Computed values

substitutional Ti_Hf in an a-HfO2/a-SiO2 stack between TiN(001) electrodes with an O excess of 1.7 nm⁻², 11.4 Å from the electrode's outer plane at interface 1 (with the amorphous HfO2) and 0.8 Å from the boundary between the oxides, in the amorphous HfO2, at a site bonded to 6 O, 8.6×10¹³ per cm²
functional: r2SCAN meta-GGA
remark: one site in one model; the charge is unsure
defect charge q for the Fermi level at that of the electrode: -1 e